Simulation summary

[DFT-PBE] In₂ScGaAl₄O₁₂ (No. 1) (remark: doubtful: it includes the strain energy of another functional's geometry): ΔH_mix relative to InGaAl₂O₆ (Cm) and InScAl₂O₆ (Cm) = 4.117 meV per atom